Compound  System  Theory  Remark  Shortest Al-Rh distance [Å]  Bader charge of the Al solute [e]  Expansion normal to the boundary, relative to the clean one [Å]
Al impurity in a Σ7 [1̄11](321) symmetric tilt boundary of FCC Rh  substitutional solute on the Rh site, 3.7 atoms nm⁻²  r²SCAN  the solute changed the boundary's structure  2.38  2.12  -0.03